Simulation summary

Calculations on a substitutional Be dopant neighboring a substitutional O dopant in cubic C [Fd-3m] (charge +1, spin 1/2, about Cs symmetry, nucleus: C with 4 C at 1.50 to 1.55 Å, 1.5 Å from the atom with the most spin) with HSE06 hybrid DFT yield a smallest-magnitude principal value of the ¹³C hyperfine tensor of -6.66 MHz, a principal ¹³C hyperfine coupling constant of intermediate magnitude of -12.6 MHz, a largest-magnitude principal value of the ¹³C hyperfine tensor of -13.6 MHz and a core polarisation term of the ¹³C isotropic HFCC of -0.53 MHz.
Calculations on a Ti-for-Si substitution neighboring interstitial O in 4H-SiC (4H polytype, charge +1, spin 1/2, on the quasi-cubic site of Si, about Cs symmetry, nucleus: C with 3 Si at 1.86 to 1.89 Å and 1 Ti at 2.01 Å, 3.03 Å from the atom with the most spin) with HSE06 hybrid DFT yield a smallest-magnitude principal value of the ¹³C hyperfine tensor of -1.59 MHz, a principal ¹³C hyperfine coupling constant of intermediate magnitude of -2.76 MHz, a largest-magnitude principal value of the ¹³C hyperfine tensor of 10.4 MHz and a core polarisation term of the ¹³C isotropic HFCC of -2.85 MHz.